Computed values

## isolated slab with 8 metal-atom layers built from bulk P21/c Hf₀.₅Zr₀.₅O₂ in the (101) orientation, Hf/Zr alternating plane by plane, after adsorption of 2 H₂O per side per 41 Å² cell
PBEsol on r2SCAN+rVV10 geometries results
remark: the same calculation in r2SCAN+rVV10 missed its lab check
surface energy (mean of both faces, relative to the crystal and free H2O at 0 K): 0.3 J/m²
energy change from the bare film (per H2O taken up, negative if favorable): -1.769 eV

## Si(100)-2×1 with the dangling bond of every dimer atom saturated by one H, etch step (*Si)2(*SiH)SiH + H(g) → (*Si)2SiH2 + *SiH• (H• breaking the Si-Si dimer bond; biaxially strained by +2%), 1.23 nm² supercell
r2SCAN+rVV10 results
remark: its k-points omit Γ, so the gap may be too wide
calculated gap of the thin slab with its surface states (before the step): 1.65 eV
calculated gap of the thin slab with its surface states (with the products adsorbed): 1.32 eV